Computed values

Calculations on LiAlSn [F-43m] (in the LiAlGe lattice) with PET-OMAD-S (machine-learned potential) yield a Hill shear modulus of 33.01 GPa, an E_VRH of 89.68 GPa, an elastic constant C11 of 135.5 GPa, an elastic constant C12 of 90.43 GPa, an elastic constant C44 of 42.62 GPa and a ν_VRH of 0.358.

Calculations on CsGaGeSeS3 [P1] with PET-OMat-S+D3(BJ) (machine-learned potential) yield a Hill shear modulus of 12.79 GPa, an E_VRH of 32.73 GPa, a ν_VRH of 0.279, a polycrystalline P-wave velocity of 3.385 km s⁻¹, a polycrystalline transverse sound velocity of 1.873 km s⁻¹ and a Debye temperature from elastic wave velocities of 201.5 K.

Calculations on Ca2AlTaO6 [Fm-3m] with PBEsol yield a Hill shear modulus of 110.1 GPa, an E_VRH of 276.8 GPa, an elastic constant C11 of 352.0 GPa, an elastic constant C12 of 108.8 GPa and an elastic constant C44 of 103.0 GPa.

With MACE-MPA-0 (machine-learned potential), we obtain for Ca3SrTa2O9 [P63/m] a Hill shear modulus of 42.18 GPa, an E_VRH of 109.9 GPa, an elastic constant C11 of 170.0 GPa, an elastic constant C12 of 80.64 GPa, an elastic constant C13 of 52.33 GPa and an elastic constant C33 of 136.1 GPa.

With SG4, we obtain for Pt6CuSb [Fm-3m] a Hill shear modulus of 67.91 GPa, an E_VRH of 186.6 GPa, an elastic constant C11 of 312.2 GPa, an elastic constant C12 of 212.7 GPa, an elastic constant C44 of 83.63 GPa and a ν_VRH of 0.373.

With MACE-MPA-0 (machine-learned potential), we obtain for Cs2Ag2TiSe4 [C222] a Hill shear modulus of 10.77 GPa, an E_VRH of 27.14 GPa, a ν_VRH of 0.260, a polycrystalline P-wave velocity of 2.621 km s⁻¹, a polycrystalline transverse sound velocity of 1.492 km s⁻¹ and a Debye temperature from elastic wave velocities of 155.1 K.

Calculations on SnGe2SiO8 [Cmmm] with PET-OMAD-S (machine-learned potential) yield a Hill shear modulus of 126.9 GPa, an E_VRH of 320.6 GPa, a ν_VRH of 0.263, a polycrystalline P-wave velocity of 8.101 km s⁻¹, a polycrystalline transverse sound velocity of 4.591 km s⁻¹ and a Debye temperature from elastic wave velocities of 713.7 K.

With PBEsol, we obtain for SnPbGe2Si2 [P-1] a Hill shear modulus of 32.12 GPa, an E_VRH of 81.24 GPa, a maximum phonon frequency at Γ (simulation cell) of 409.7 cm-1, a mixing enthalpy with respect to C2/m SnGeSi and C2/m PbGeSi of 5.251 meV per atom, a ν_VRH of 0.265 and a polycrystalline P-wave velocity of 4.231 km s⁻¹.

With PET-MAD-S 1.6 (machine-learned potential), we obtain for CsScTe2 [R-3m] a Hill shear modulus of 20.39 GPa, an E_VRH of 50.39 GPa, an elastic constant C11 of 56.64 GPa, an elastic constant C12 of 14.47 GPa, an elastic constant C13 of 20.00 GPa and an elastic constant C33 of 65.08 GPa.

With PET-OMat-S (machine-learned potential), we obtain for Ca2RhCuGa [Imm2] a Hill shear modulus of 28.93 GPa, an E_VRH of 74.79 GPa, a ν_VRH of 0.293, a polycrystalline P-wave velocity of 4.433 km s⁻¹, a polycrystalline transverse sound velocity of 2.400 km s⁻¹ and a Debye temperature from elastic wave velocities of 289.4 K.

Calculations on SrTa2O6 (strontium metatantalate) [P-31m] with r²SCAN yield a Hill shear modulus of 47.32 GPa, an E_VRH of 123.5 GPa, an elastic constant C11 of 252.8 GPa, an elastic constant C12 of 131.0 GPa and an elastic constant C13 of 55.99 GPa.

Calculations on Cd3ZnS2Te2 [P3m1] with Stillinger-Weber (force field) yield a Hill shear modulus of 27.50 GPa, an E_VRH of 70.47 GPa, an elastic constant C11 of 88.00 GPa, an elastic constant C12 of 34.52 GPa, an elastic constant C13 of 34.54 GPa and an elastic constant C33 of 100.5 GPa.

Calculations on Rb2AsCl5 [I4mm] with PBEsol yield a Hill shear modulus of 6.86 GPa, an E_VRH of 17.26 GPa, an elastic constant C11 of 20.36 GPa, an elastic constant C12 of 6.35 GPa and an elastic constant C13 of 8.45 GPa.

Calculations on CaLaS2 [P4/mmm] with PET-OMAD-S (machine-learned potential) yield a Hill shear modulus of 37.89 GPa, an E_VRH of 96.12 GPa, an elastic constant C11 of 118.1 GPa, an elastic constant C12 of 72.30 GPa, an elastic constant C13 of 19.65 GPa and an elastic constant C33 of 163.2 GPa.

Calculations on Ti4LiCu [Cmmm] with PET-OMat-S (machine-learned potential) yield a Hill shear modulus of 40.40 GPa, an E_VRH of 105.0 GPa, a ν_VRH of 0.299, a polycrystalline P-wave velocity of 5.548 km s⁻¹, a polycrystalline transverse sound velocity of 2.971 km s⁻¹ and a Debye temperature from elastic wave velocities of 393.4 K.

With PET-OMAD-S (machine-learned potential), we obtain for RuSi (ruthenium monosilicide) [R-3m] a Hill shear modulus of 113.5 GPa, an E_VRH of 295.8 GPa, an elastic constant C11 of 455.3 GPa, an elastic constant C12 of 146.8 GPa, an elastic constant C44 of 92.32 GPa and a ν_VRH of 0.302.